Computed values

* Si₄TaTi (Amm2), neutral silicon-on-titanium antisite defect, 30-site supercell: DFT (LDA) density of states within about 0.4 eV of the Fermi level 0.368 states/eV per atom
* ordered Sc₀.₇₅In₀.₂₅N (C2/m), (010) facet, t_film = 6.5 Å: DFT-PBE ionization potential 4.2 eV
* LuN (I4/mmm), under -0.8% of biaxial strain in the (001) plane: DFT-PBEsol lattice constant a 3.296 Å, lattice constant c 4.714 Å
* VCoB2 (I-4m2), (100) surface, 7.4 Å film: DFT-r2SCAN work function 4.6 eV
* ordered SnS₁.₅Se₀.₅ (P3m1), vanadium at the tin position (next to 3 S and 3 Se), site fraction 1/8: DFT (LDA) calculated gap between filled and empty levels 0.000 eV
* MgNiF4 (Cmmm), (100) surface, 6.6 Å film: DFT-PBEsol ionization potential 7.9 eV
* In, (111)-cut slab, film thickness ~9 Å: DFT-PBE (remark: doubtful) density of states at the Fermi level 0.298 states/eV per atom
* Cu₃Ni (R3̄m), (112̄0) facet, t_film = 4.9 Å: EAM (force field) surface energy 2.4 J/m²